DFT results

We ran GGA-PBEsol on L21 MnNi<sub>2</sub>Sn (-1% uniaxial strain along [110]) and found that its density is 9.136 g/cm³, its average nearest-neighbor distance ⟨d<sub>NN</sub>⟩ is 2.576 Å, its shortest Mn–X distance (X in the first shell) is 2.575 Å, its maximum distance from Mn to its first-shell neighbors is 2.586 Å and its ⟨ε<sub>⊥</sub>⟩ is 0.425 %.
We ran GGA-PBEsol on cubic OY (F-43m) (-1% biaxial strain in the (110) plane) and found that its density is 4.978 g/cm³, its average nearest-neighbor distance ⟨d<sub>NN</sub>⟩ is 2.247 Å, its shortest O–X distance (X in the first shell) is 2.247 Å, its maximum distance from O to its first-shell neighbors is 2.250 Å and its perpendicular strain ε<sub>⊥</sub> along the (110) normal is 0.870 %.
When monoclinic ordered MgS<sub>0.25</sub>Se<sub>0.5</sub>Te<sub>0.25</sub> (Pm) is calculated with GGA-PBE, the density is 3.127 g/cm³, the average nearest-neighbor distance ⟨d<sub>NN</sub>⟩ is 2.556 Å, the length of lattice vector a is 6.908 Å, the lattice parameter b is 4.282 Å, the c-axis lattice parameter is 7.447 Å and the conventional unit-cell parameter β is 90.00 °.
We ran r²SCAN on cubic CuHg<sub>2</sub>Zr (F-43m) (+3% biaxial strain in the (001) plane) and found that its density is 12.15 g/cm³, its average nearest-neighbor distance ⟨d<sub>NN</sub>⟩ is 2.915 Å, its shortest Zr–X distance (X in the first shell) is 2.915 Å, its maximum distance from Zr to its first-shell neighbors is 2.915 Å and its perpendicular strain ε<sub>⊥</sub> along the (001) normal is -4.461 %.
We ran PBE+D3(BJ) on trigonal NbS<sub>6</sub>Se<sub>2</sub>W<sub>3</sub> (P3m1) and found that its density is 7.547 g/cm³, its average nearest-neighbor distance ⟨d<sub>NN</sub>⟩ is 2.443 Å, its length of lattice vector a is 3.221 Å, its c-axis lattice parameter is 24.36 Å and its mean Nb-site bond distance (CN = 6) is 2.448 Å.
We ran r2SCAN+rVV10 on PdSe2 (Pa-3) (+1.5% biaxial strain in the (010) plane) and found that its density is 7.258 g/cm³, its average nearest-neighbor distance ⟨d<sub>NN</sub>⟩ is 2.453 Å, its shortest Se–X distance (X in the first shell) is 2.399 Å, its maximum distance from Se to its first-shell neighbors is 2.643 Å and its perpendicular strain ε<sub>⊥</sub> along the (010) normal is -2.021 %. Measurements on unstrained PdSe2 (distorted pyrite-type orthorhombic, Pbca) find a density of 6.77 g/cm³.
We ran GGA-PBEsol on InAlAsP (Pmm2) and found that its density is 4.280 g/cm³, its average nearest-neighbor distance ⟨d<sub>NN</sub>⟩ is 2.451 Å, its length of lattice vector a is 4.066 Å, its lattice parameter b is 4.093 Å, its c-axis lattice parameter is 5.773 Å and its mean Al-site bond distance (CN = 4) is 2.430 Å.
When cubic CoMn<sub>15</sub> (Pm-3m) is calculated with GGA-PBEsol, the density is 8.485 g/cm³, the average nearest-neighbor distance ⟨d<sub>NN</sub>⟩ is 2.412 Å, the length of lattice vector a is 5.570 Å and the mean Mn-site bond distance (CN = 8) is 2.412 Å.
When monoclinic As<sub>8</sub>In<sub>3</sub>V<sub>3</sub> (Pm) is calculated with GGA-PBE, the density is 5.252 g/cm³, the average nearest-neighbor distance ⟨d<sub>NN</sub>⟩ is 2.480 Å, the length of lattice vector a is 8.127 Å, the lattice parameter b is 4.680 Å, the c-axis lattice parameter is 9.644 Å and the conventional unit-cell parameter β is 109.1 °.
When Ge2SSe (Amm2) is calculated with rev-vdW-DF2, the density is 4.925 g/cm³, the average nearest-neighbor distance ⟨d<sub>NN</sub>⟩ is 2.457 Å, the length of lattice vector a is 3.965 Å, the lattice parameter b is 3.950 Å, the c-axis lattice parameter is 11.03 Å and the mean Ge-site bond distance (CN = 5) is 2.731 Å.
We ran r²SCAN on rhombohedral ordered Hf<sub>0.2</sub>Zr<sub>0.8</sub>Se<sub>2</sub> (R-3m) and found that its density is 6.585 g/cm³, its average nearest-neighbor distance ⟨d<sub>NN</sub>⟩ is 2.678 Å, its length of lattice vector a is 5.007 Å, its c-axis lattice parameter is 46.45 Å and its mean Se-site bond distance (CN = 4) is 2.860 Å.
We ran GGA-PBEsol on trigonal HfO<sub>8</sub>Si<sub>3</sub> (P3m1) and found that its density is 2.732 g/cm³, its average nearest-neighbor distance ⟨d<sub>NN</sub>⟩ is 1.638 Å, its length of lattice vector a is 5.439 Å, its c-axis lattice parameter is 9.269 Å and its mean Hf-site bond distance (CN = 4) is 1.904 Å.
When Al3B5C (Amm2) is calculated with GGA-PBE, the density is 3.124 g/cm³, the average nearest-neighbor distance ⟨d<sub>NN</sub>⟩ is 1.913 Å, the length of lattice vector a is 3.503 Å, the lattice parameter b is 2.926 Å, the c-axis lattice parameter is 15.24 Å and the mean Al-site bond distance (CN = 12) is 2.436 Å.
We ran GGA-PBE on rhombohedral Fe<sub>3</sub>O<sub>6</sub>Ti (R3) and found that its density is 4.975 g/cm³, its average nearest-neighbor distance ⟨d<sub>NN</sub>⟩ is 1.919 Å, its length of lattice vector a is 5.078 Å, its c-axis lattice parameter is 13.96 Å and its mean Fe-site bond distance (CN = 6) is 2.069 Å.
We ran GGA-PBE on rhombohedral C<sub>8</sub>Li<sub>2</sub>Pd<sub>3</sub>S (R-3m) and found that its density is 3.321 g/cm³, its average nearest-neighbor distance ⟨d<sub>NN</sub>⟩ is 1.870 Å, its length of lattice vector a is 5.863 Å, its c-axis lattice parameter is 23.25 Å and its average first-shell bond length around the C site is 1.909 Å.
When orthorhombic ordered In<sub>0.5</sub>Ga<sub>0.5</sub>P<sub>0.75</sub>Sb<sub>0.25</sub> (Cmm2) (Ima2 order) is calculated with GGA-PBEsol, the density is 4.910 g/cm³, the average nearest-neighbor distance ⟨d<sub>NN</sub>⟩ is 2.466 Å, the length of lattice vector a is 8.175 Å, the lattice parameter b is 8.248 Å and the c-axis lattice parameter is 5.857 Å.
We ran GGA-PBEsol on tetragonal LaLiS<sub>8</sub>W<sub>2</sub> (I-4) and found that its density is 4.620 g/cm³, its average nearest-neighbor distance ⟨d<sub>NN</sub>⟩ is 2.317 Å, its length of lattice vector a is 6.136 Å, its c-axis lattice parameter is 14.70 Å and its average first-shell bond length around the S site is 2.199 Å.
We ran GGA-PBEsol on tetragonal In<sub>2</sub>Te<sub>5</sub> (I4/m) and found that its density is 6.201 g/cm³, its average nearest-neighbor distance ⟨d<sub>NN</sub>⟩ is 2.856 Å, its length of lattice vector a is 7.984 Å, its c-axis lattice parameter is 7.290 Å and its mean In-site bond distance (CN = 4) is 2.829 Å.
We ran GGA-PBE on LiYTe2 (R3m) and found that its density is 3.883 g/cm³, its average nearest-neighbor distance ⟨d<sub>NN</sub>⟩ is 2.862 Å, its length of lattice vector a is 4.786 Å, its c-axis lattice parameter is 22.71 Å and its mean Y-site bond distance (CN = 4) is 2.963 Å.
When cubic Cu<sub>3</sub>SbTe<sub>4</sub> (Pm-3m) is calculated with GGA-PBEsol, the density is 7.447 g/cm³, the average nearest-neighbor distance ⟨d<sub>NN</sub>⟩ is 2.841 Å, the length of lattice vector a is 5.682 Å and the mean Cu-site bond distance (CN = 6) is 2.841 Å.
We ran GGA-PBEsol on Ga4SnSiO10 (Amm2) and found that its density is 5.531 g/cm³, its average nearest-neighbor distance ⟨d<sub>NN</sub>⟩ is 1.870 Å, its length of lattice vector a is 9.842 Å, its lattice parameter b is 3.637 Å, its c-axis lattice parameter is 9.825 Å and its average first-shell bond length around the Ga site is 1.970 Å.
We ran PBE+D3(BJ) on NiIrCl6 (C2) and found that its density is 4.458 g/cm³, its average nearest-neighbor distance ⟨d<sub>NN</sub>⟩ is 2.334 Å, its length of lattice vector a is 5.968 Å, its lattice parameter b is 10.34 Å, its c-axis lattice parameter is 5.933 Å and its conventional unit-cell parameter β is 109.3 °.
We ran GGA-PBE on 4H-CSi (P6<sub>3</sub>mc) (started as P63mc (form 1)) and found that its density is 3.172 g/cm³, its average nearest-neighbor distance ⟨d<sub>NN</sub>⟩ is 1.894 Å, its length of lattice vector a is 3.094 Å, its c-axis lattice parameter is 10.13 Å and its smallest separation between any silicon atom and another atom is 1.893 Å. Measurements on it find a density of 3.211 g/cm³ (4H) and a = 3.08 Å (4H, may contain about 1 at% Al, X-ray diffraction).
When monoclinic ordered In<sub>0.8</sub>Ga<sub>0.2</sub>As<sub>0.4</sub>Sb<sub>0.6</sub> (Cm) is calculated with GGA-PBEsol, the density is 5.638 g/cm³, the average nearest-neighbor distance ⟨d<sub>NN</sub>⟩ is 2.626 Å, the length of lattice vector a is 14.67 Å, the lattice parameter b is 4.444 Å, the c-axis lattice parameter is 10.86 Å and the conventional unit-cell parameter β is 119.7 °.
We ran GGA-PBE on Mg3Zn5S8 (Pm) and found that its density is 3.057 g/cm³, its average nearest-neighbor distance ⟨d<sub>NN</sub>⟩ is 2.365 Å, its length of lattice vector a is 6.698 Å, its lattice parameter b is 7.883 Å, its c-axis lattice parameter is 6.750 Å and its conventional unit-cell parameter β is 90.22 °.
We ran GGA-PBEsol on trigonal CGePbSn (P3m1) and found that its density is 7.734 g/cm³, its average nearest-neighbor distance ⟨d<sub>NN</sub>⟩ is 2.351 Å, its length of lattice vector a is 3.455 Å, its c-axis lattice parameter is 8.526 Å and its average first-shell bond length around the Pb site is 2.359 Å.
We ran GGA-PBEsol on trigonal N<sub>3</sub>NbTiZr (P3m1) and found that its density is 7.208 g/cm³, its average nearest-neighbor distance ⟨d<sub>NN</sub>⟩ is 2.170 Å, its length of lattice vector a is 3.097 Å, its c-axis lattice parameter is 7.599 Å and its mean Nb-site bond distance (CN = 6) is 2.198 Å.
When rhombohedral S<sub>8</sub>Sn<sub>3</sub>Ti (R-3m) is calculated with GGA-PBE, the density is 3.878 g/cm³, the average nearest-neighbor distance ⟨d<sub>NN</sub>⟩ is 2.526 Å, the length of lattice vector a is 7.469 Å, the c-axis lattice parameter is 17.56 Å and the mean Ti-site bond distance (CN = 6) is 2.475 Å.
We ran GGA-PBE on trigonal Al<sub>2</sub>TaZr (P3m1) and found that its density is 7.288 g/cm³, its average nearest-neighbor distance ⟨d<sub>NN</sub>⟩ is 2.871 Å, its length of lattice vector a is 2.982 Å, its c-axis lattice parameter is 28.94 Å and its mean Zr-site bond distance (CN = 12) is 3.087 Å.
When monoclinic Ga<sub>4</sub>In<sub>2</sub>N<sub>3</sub>Sb<sub>3</sub> (Cm) is calculated with r²SCAN, the density is 6.267 g/cm³, the average nearest-neighbor distance ⟨d<sub>NN</sub>⟩ is 2.185 Å, the length of lattice vector a is 21.72 Å, the lattice parameter b is 3.302 Å, the c-axis lattice parameter is 6.924 Å and the conventional unit-cell parameter β is 102.2 °.
When trigonal BGa<sub>2</sub>InP<sub>4</sub> (P3m1) (P3m1 order with 30% unlike pairs) is calculated with GGA-PBE, the density is 4.077 g/cm³, the average nearest-neighbor distance ⟨d<sub>NN</sub>⟩ is 2.264 Å, the length of lattice vector a is 3.790 Å and the c-axis lattice parameter is 25.47 Å.
We ran LDA on SrBaHf2O6 (P4/mmm) and found that its density is 8.310 g/cm³, its average nearest-neighbor distance ⟨d<sub>NN</sub>⟩ is 2.198 Å, its length of lattice vector a is 4.077 Å, its c-axis lattice parameter is 8.152 Å and its mean Ba-site bond distance (CN = 12) is 2.908 Å.